DFT results

Compound, Symmetry, Theory, Remark, Top optical phonon [cm⁻¹]
orthorhombic ScTaIr₂Sb₂ (scandium tantalum iridium antimonide), Pmn2₁, r²SCAN, without LO-TO splitting, 271